Simulation summary

According to scalar-relativistic r²SCAN, a free pair of neutral fluorine and gold atoms (unrestricted formalism, lowest electronic state obtained) has a spin-squared expectation value ⟨S²⟩ at 1.2 Å of 0.00, a spin-squared expectation value ⟨S²⟩ at 1.3 Å of 0.00, a spin-squared expectation value ⟨S²⟩ at 1.4 Å of 0.00, a spin-squared expectation value ⟨S²⟩ at 1.5 Å of 0.00, a spin-squared expectation value ⟨S²⟩ at 1.6 Å of 0.00 and a spin-squared expectation value ⟨S²⟩ at 1.8 Å of 0.00. At the scalar-relativistic r²SCAN level, a free pair of neutral nitrogen and germanium atoms (unrestricted formalism, lowest electronic state obtained) shows a spin-squared expectation value ⟨S²⟩ at 1.5 Å of 0.77. According to scalar-relativistic r²SCAN, a free pair of neutral lanthanum and mercury atoms (unrestricted formalism, lowest electronic state obtained) has a spin-squared expectation value ⟨S²⟩ at 2.6 Å of 3.76, a spin-squared expectation value ⟨S²⟩ at 2.8 Å of 3.76 and a spin-squared expectation value ⟨S²⟩ at 3 Å of 3.76. At the scalar-relativistic r²SCAN level, an isolated pair of neutral Si and Ag atoms (lowest electronic state found, spin-unrestricted) shows a spin-squared expectation value ⟨S²⟩ at 1.1 Å of 3.76, a spin-squared expectation value ⟨S²⟩ at 1.2 Å of 3.76, a spin-squared expectation value ⟨S²⟩ at 1.3 Å of 3.76, a spin-squared expectation value ⟨S²⟩ at 1.4 Å of 3.76, a spin-squared expectation value ⟨S²⟩ at 1.5 Å of 3.76 and a spin-squared expectation value ⟨S²⟩ at 1.6 Å of 0.76.